When In₂GaAlO₆ in Cm, #8 (under biaxial strain of +1% in the (010) plane) is calculated with r²SCAN, the a is 12.44 Å, the b is 3.178 Å, the unit-cell parameter c is 6.008 Å, the crystallographic density Dx is 5.949 g/cm^3, the average nearest-neighbor distance is 1.921 Å and the distance from oxygen to the closest atom in its first coordination shell is 1.784 Å.
When YSc2AlN4 in Pmmm is calculated with r²SCAN, the a is 3.150 Å, the b is 4.624 Å, the unit-cell parameter c is 6.337 Å, the crystallographic density Dx is 4.710 g/cm^3 and the average nearest-neighbor distance is 2.182 Å.
When CoNi₇B₄ in Amm2, #38 ([001] axis strained uniaxially by +1%) is calculated with PBEsol, the a is 6.932 Å, the b is 4.186 Å, the unit-cell parameter c is 7.032 Å, the crystallographic density Dx is 8.350 g/cm^3, the average nearest-neighbor distance is 2.085 Å and the distance from nickel to the closest atom in its first coordination shell is 2.103 Å.
When K₃Ag₃SbAs in R3m, #160 (at 1.5 gigapascals) is calculated with HSE06, the a is 6.031 Å, the unit-cell parameter c is 21.80 Å, the crystallographic density Dx is 4.626 g/cm^3, the average nearest-neighbor distance is 2.926 Å, the distance from potassium to the closest atom in its first coordination shell is 3.278 Å and the longest K–X distance (X = first-shell neighbor) is 4.143 Å.
We ran r²SCAN on BaSrAgBi in F4̄3m, #216 and found that its a is 8.233 Å, its crystallographic density Dx is 6.450 g/cm^3, its average nearest-neighbor distance is 3.565 Å, its distance from strontium to the closest atom in its first coordination shell is 3.565 Å and its longest Sr–X distance (X = first-shell neighbor) is 3.565 Å.
When Na2BaSiSe4 in I-42m is calculated with HSE06, the a is 7.446 Å, the unit-cell parameter c is 8.151 Å, the crystallographic density Dx is 3.875 g/cm^3 and the average nearest-neighbor distance is 2.554 Å.
When In₇GaTe₃Se₅ in P3m1, #156 (under biaxial strain of +1.5% in the (0001) plane) is calculated with HSE06+D3, the a is 4.166 Å, the unit-cell parameter c is 34.60 Å, the crystallographic density Dx is 5.273 g/cm^3, the average nearest-neighbor distance is 2.706 Å, the distance from gallium to the closest atom in its first coordination shell is 2.595 Å and the longest Ga–X distance (X = first-shell neighbor) is 2.636 Å.
When Na2CoS2 in Ibam is calculated with PBEsol, the a is 6.193 Å, the b is 11.36 Å, the unit-cell parameter c is 5.475 Å, the crystallographic density Dx is 2.916 g/cm^3 and the average nearest-neighbor distance is 2.469 Å.